Task: estimate the a fit to the RPA's screening (on r2SCAN's bands) result for SrAlSiN3 (space group Pmn2_1, orthorhombic).
Answer: screening wavenumber 1.40 Å⁻¹

Q: What does a fit to the RPA's screening (on r2SCAN's bands) give for ordered Bi2Se0.5S2.5 (space group C2/m, monoclinic)?
A: The screening wavenumber is 1.16 Å⁻¹.